At the DFT-PBEsol level, AlCrO2Zr6 (space group Amm2, orthorhombic) shows an energy of formation of -1.2 eV/atom.